Computed values

crystal, symmetry, system, functional, remark, result
the gas-phase dissociative ionization e⁻ + ReO2F3 → ReOF3⁺ + O + 2 e⁻, -, -, r2SCAN-D4//ωB97X-D3(BJ), not checked against measurements, thermochemical threshold Eth(0 K) 15.61 eV
bare hexagonal La2O3(0001), -, surface O atom (bonded to 3 La; level with the surface's top heavy atom; one of 9 alike), r2SCAN on r2SCAN+rVV10 geometries, -, net Bader charge of the oxygen atom in the ground state -1.37 e
m-zirconium oxide, -, "chromium dopant on a zirconium site (CrZr), net spin moment: 0 μB for charge +2, 1 μB for charge +1", r2SCAN meta-GGA, the same atoms are lower as another defect; the spin is unsure; a lower electronic state was found; the host also self-traps holes; such energies were too low in their lab check, "vertical optical ionization energy, hole to the valence band, initial charge state +2 1.31 eV"
gas-phase dissociative electron attachment e⁻ + BH2(OSiMe3) → BH2 + OSiMe3⁻, -, -, CCSD(T)//ωB97X-D3(BJ), not checked against measurements, thermochemical threshold Eth(0 K) 3.54 eV
Ca-doped polar orthorhombic Hf₀.₂₅Zr₀.₇₅O₂ (Pca2₁) with Ca on 3.12% of cation sites and charge-compensating vacancies on 1.56% of O sites, -, "unstressed, disorder represented by a single Zr₂₄Hf₇CaO₆₃ quasirandom cell", HSE06 hybrid DFT, not checked against measurements, mean electronic dielectric constant 4.56
oxidative attack of H₂O₂ on the Si–Si bond of Si(SiH₃)₂(OH)–SiH₃ (a cluster representing silicon) in water, -, "3 additional explicit water molecules, 1 M etchant, stepwise oxidation", ωB97M-V/C-PCM//B3LYP-D4, this method missed its lab check; the change with temperature is unreliable, log10 of the Eyring rate constant per bond (s⁻¹) at 80 °C and 1 M etchant -5.2
the aqueous cleavage of the Si-N bond of Si(NH2)3-NHSi(OH)3 (a cluster model of silicon nitride) by water (helped by H3PO4), -, "3 further explicit waters, etchant at 1 mol/L, associative path", PBE0-D3(BJ)/SMD//B3LYP-D4, "this method missed its lab check; the change with temperature is unreliable; probably overstates the barrier, as another protonated group would leave first; another path, with a much lower barrier, may be taken instead; ωB97M-V's Si-N barriers are far below those from measured etch rates", log10 of the Eyring rate constant per bond (s⁻¹) at 80 °C and 1 M etchant 0.6; log10 of the Eyring rate constant per bond (s⁻¹) at 160 °C and 1 M etchant 3.1
NF3 adsorbed on bare Co(0001), -, "coverage 1.19 per nm², reacted: split into N (on Co) and 3 × F (on Co), 3 F-N bonds opened", vdW-DF2, the same calculation in r2SCAN+rVV10 missed its lab check; other products may be lower, adsorption energy of the reacted state relative to the gas-phase molecule (negative if exothermic) -7.99 eV
Ni2 cluster adsorbed on clean ZrN(100), -, "lowest-energy 2D structure, lying flat", r2SCAN+rVV10, the program warned about an electronic state, minimum Ni–Ni distance within the cluster 2.36 angstrom; d_min(N_surf) 1.83 angstrom; total Bader charge of the cluster -0.68 e; net Hirshfeld spin moment of the cluster 0.8 Bohr magnetons; cluster–substrate binding energy excluding the relaxation of the detached cluster (positive = bound) 5.51 eV
6 ML WS₂ with layer sequence (AbA)(BcB)(CaC)(AbA)(BcB)(CaC), -, "stacking listed bottom to top, anions in uppercase", rev-vdW-DF2, not checked against measurements, "in-plane lattice constant held at the single-layer value 3.170 angstrom; binding energy per interface between layers 22.58 meV Å⁻²; electrostatic potential difference (vacuum above minus vacuum below) -305.2 mV; 2D polarization Pz (+z upward, normal to the layers) -2.702 pC/m"
Ni interstitial in a-Al₂O₃, -, "in charge state +1, mean value across supercells", r2SCAN meta-GGA, not checked against measurements; a learned potential made the glass; a lower path may be missing, barrier for 10 Å migration out of its deepest site 2.29 eV
Cu (copper), No. 225, "unsupported (111) film with a thickness of 1.86 nm, made, thickness of 9 atomic planes", RPBE on rescaled r2SCAN geometries, not checked against measurements, formation energy per atom relative to the parent bulk crystal at 0 K 0.089 eV atom⁻¹; surface excess energy based on nominal area at 0 K 1.09 J m-2